Computed values

1. Al3GaTe8Zn2 (C2): PET-OMAD-S (machine-learned potential) VRH shear modulus G 20.36 GPa, isotropic Young's modulus in the Voigt–Reuss–Hill (VRH) scheme 50.54 GPa, Poisson's ratio from the Hill-averaged bulk and shear moduli 0.241, longitudinal sound speed in the polycrystalline material 3.392 km/s, transverse wave speed cT in a polycrystalline solid 1.982 km/s, Debye temperature (elastic) 211.1 K
2. BaLi4P2 (Cmmm): vdW-DF3-opt1 (remark: doubtful: it includes the strain energy of another functional's geometry) formation energy -0.7 eV/atom